When RuTiO₄ [No. 14] is calculated with LDA, the net spin moment is 0.00 μ_B/atom. We ran LDA+U on HgMnRbCsF₆ [No. 131] and found that its net spin moment is 0.50 μ_B/atom. We ran r2SCAN+rVV10 on Ni₃Co₃FeMn [No. 115] and found that its net spin moment is 1.75 μ_B/atom. We ran LAK on Ni₉Fe₂Mn [No. 65] and found that its net spin moment is 1.37 μ_B/atom.